Simulation summary

freestanding anatase-phase (I41/amd) TiO2 nanosheet with (101) faces and 4 cation layers, bare | r2SCAN on r2SCAN+rVV10 geometries (remark: not checked against measurements; these methods wrongly put other TiO2 phases below rutile) | energy with the rutile-structured bulk (P42/mnm) taken as zero 158.7 meV per cation | E_bulk(parent crystal) − E_bulk(rutile, P42/mnm) -42.5 meV per cation